DFT results

La$_{4}$Cd$_{2}$Zn$_{2}$Sb$_{3}$PO$_{4}$ in Fmm2 was studied in r²SCAN (remark: doubtful: it includes the strain energy of another functional's geometry), where its energy relative to the composition-weighted average of La$_{2}$CdZnSb$_{2}$O$_{2}$ and La$_{2}$CdZnP$_{2}$O$_{2}$ in their P$\bar{4}$m2 forms equals 11.43 meV per atom.